According to r2SCAN meta-GGA, TiSiC2 (P-4m2) (+2.4% uniaxial strain along [100]) has a calculated VBM–CBM gap of 0.94 eV.

At the HSE06 hybrid DFT level, SrMg3S4 (P4/mmm) shows a calculated VBM–CBM gap of 3.17 eV.